compound & symmetry & case & theory & remark & result \\
\hline
LaFeCN & P4/nmm, no. 129 & (100)-oriented surface, 5.4 Å slab & PBEsol & - & N(E) within ~0.2 eV of E$_F$ 0.749 states/eV per atom; spin polarization near the Fermi level -19.48 %; largest local spin magnetic moment μ$_{spin}$ 1.420 Bohr magnetons \\
Fe$_4$Rh$_5$Zn & P4/mmm, no. 123 & - & WC & - & N(E) within ~0.2 eV of E$_F$ 0.779 states/eV per atom; spin polarization near the Fermi level -67.64 %; largest local spin magnetic moment μ$_{spin}$ 3.105 Bohr magnetons \\
Ti$_4$SnN$_2$O & P$\bar{6}$m2, no. 187 & (11$\bar{2}$0)-oriented surface, 6.1 Å slab & HISS & - & N(E) within ~0.2 eV of E$_F$ 0.320 states/eV per atom \\
MgYAl & P6$_3$/mmc, no. 194 & (10$\bar{1}$0)-oriented surface, 4.4 Å slab & r2SCAN+SOC & - & N(E) within ~0.2 eV of E$_F$ 1.015 states/eV per atom \\
MgPdGa & Pnma & (010) surface, 6.3 Å film & PBEsol & doubtful & N(E) within ~0.2 eV of E$_F$ 0.411 states/eV per atom \\
Ti$_3$MoN$_2$ & C2/m, no. 12 & (100)-oriented surface, 12.7 Å slab & HISS & - & N(E) within ~0.2 eV of E$_F$ 0.301 states/eV per atom \\
Ta$_4$Rh & I4/m, no. 87 & - & PBEsol & - & N(E) within ~0.2 eV of E$_F$ 0.666 states/eV per atom \\
MgTiZn$_2$ & Fm$\bar{3}$m, no. 225 & - & LDA & - & N(E) within ~0.2 eV of E$_F$ 0.578 states/eV per atom; average band velocity magnitude at E$_F$ 3.196 10⁵ m/s \\
In$_2$PSb & P2$_1$/m, no. 11 & (001)-oriented surface, 10.8 Å slab & LDA & - & N(E) within ~0.2 eV of E$_F$ 0.405 states/eV per atom \\
SrHgPb & P6$_3$mc, no. 186 & - & PBEsol & doubtful & N(E) within ~0.2 eV of E$_F$ 0.237 states/eV per atom \\
Ti2CO & I41/amd & (110) surface, 4.5 Å film & PBEsol & - & N(E) within ~0.2 eV of E$_F$ 0.546 states/eV per atom \\
WPtNi$_2$ & I$\bar{4}$m2, no. 119 & (100)-oriented surface, 7.3 Å slab & vdW-DF3-opt1 & - & N(E) within ~0.2 eV of E$_F$ 0.791 states/eV per atom \\
Sc$_4$Pd$_2$Al & R$\bar{3}$m, no. 166 & (0001)-oriented surface, 14.7 Å slab & rev-vdW-DF2 & - & N(E) within ~0.2 eV of E$_F$ 0.732 states/eV per atom \\
MgMnCu$_2$S$_4$ & I$\bar{4}$2m, no. 121 & (100)-oriented surface, 5.3 Å slab & r2SCAN & - & N(E) within ~0.2 eV of E$_F$ 0.306 states/eV per atom; spin polarization near the Fermi level 99.96 %; largest local spin magnetic moment μ$_{spin}$ 3.483 Bohr magnetons \\
Y$_4$Ir$_2$Pd & R$\bar{3}$m, no. 166 & (10$\bar{1}$1)-oriented surface, 4.1 Å slab & HSE06 & - & N(E) within ~0.2 eV of E$_F$ 0.605 states/eV per atom \\
Cu$_5$In & Cmmm, no. 65 & (100)-oriented surface, 3.8 Å slab & r2SCAN & doubtful & N(E) within ~0.2 eV of E$_F$ 0.293 states/eV per atom \\
Nd$_2$Cu$_2$Cd & Cmmm, no. 65 & - & PBEsol & - & N(E) within ~0.2 eV of E$_F$ 2.689 states/eV per atom; spin polarization near the Fermi level 77.91 %; largest local spin magnetic moment μ$_{spin}$ 3.337 Bohr magnetons \\
CoCu2Al4 & C2/m & (001) surface, 8.0 Å film & BEEF-vdW & - & N(E) within ~0.2 eV of E$_F$ 0.504 states/eV per atom \\
TaV4Mo5 & P4/mmm & (101) surface, 9.0 Å film & r2SCAN & - & N(E) within ~0.2 eV of E$_F$ 0.858 states/eV per atom \\
PtPdIn & C2/m, no. 12 & - & PBEsol & - & N(E) within ~0.2 eV of E$_F$ 0.329 states/eV per atom; G$_{Hill}$ 57.09 GPa; Young's modulus (Voigt–Reuss–Hill average) 154.8 GPa; Poisson's ratio (Hill) 0.356; isotropic aggregate V$_P$ 4.243 km s⁻¹; polycrystalline shear wave velocity 2.009 km s⁻¹ \\
Ti$_2$Se$_3$ & P2$_1$/m, no. 11 & (010)-oriented surface, 5.3 Å slab & LDA & - & N(E) within ~0.2 eV of E$_F$ 0.608 states/eV per atom \\
SrMg$_2$Au$_4$Al & R$\bar{3}$m, no. 166 & (10$\bar{1}$0)-oriented surface, 3.9 Å slab & PBEsol & - & N(E) within ~0.2 eV of E$_F$ 0.575 states/eV per atom \\
Y3Si & Pnma & (010) surface, 4.5 Å film & r2SCAN & - & N(E) within ~0.2 eV of E$_F$ 1.412 states/eV per atom \\
ZrCuSi2 & P4/nmm & (100) surface, 7.4 Å film & r2SCAN & doubtful & N(E) within ~0.2 eV of E$_F$ 0.506 states/eV per atom \\
HfTi2MoN4 & P-3m1 & - & HSE06 & - & N(E) within ~0.2 eV of E$_F$ 0.282 states/eV per atom \\
Mn$_2$Fe$_3$Co$_2$ & - & (110)-oriented slab, ca. 11 Å thick, in the ordered crystal's own setting, outermost Co sites occupied by Pd & PBEsol & - & N(E) within ~0.2 eV of E$_F$ 1.324 states/eV per atom; spin polarization near the Fermi level 0.19 %; largest local spin magnetic moment μ$_{spin}$ 2.644 Bohr magnetons \\
GdPdAl & - & (10-10) film, about 12 Å thick, with Y for the outermost Gd & HSE06 & - & N(E) within ~0.2 eV of E$_F$ 0.536 states/eV per atom; spin polarization near the Fermi level 14.16 %; largest local spin magnetic moment μ$_{spin}$ 7.138 Bohr magnetons \\
Sn$_2$S$_3$Te & Pmc2$_1$, no. 26 & freestanding sheet, layer number N = 1 & rVV10 & - & N(E) within ~0.2 eV of E$_F$ 0.213 states/eV per atom \\
Zr$_4$IrGa & I422, no. 97 & (100)-oriented surface, 13.2 Å slab & PBEsol & - & N(E) within ~0.2 eV of E$_F$ 1.075 states/eV per atom \\
Ca$_2$Rh$_6$B & Fm$\bar{3}$m, no. 225 & - & PBEsol & - & N(E) within ~0.2 eV of E$_F$ 0.711 states/eV per atom; G$_{Hill}$ 71.30 GPa; Young's modulus (Voigt–Reuss–Hill average) 187.9 GPa; stiffness matrix element C11 247.1 GPa; stiffness matrix element C12 133.8 GPa; stiffness matrix element C44 83.15 GPa \\
Al$_4$HfZr$_2$C$_6$ & R$\bar{3}$m, no. 166 & (0001)-oriented surface, 16.3 Å slab & r2SCAN & - & N(E) within ~0.2 eV of E$_F$ 0.158 states/eV per atom \\
Pd$_5$S$_2$ & C2/c, no. 15 & (001)-oriented surface, 13.4 Å slab & N12 & - & N(E) within ~0.2 eV of E$_F$ 0.484 states/eV per atom \\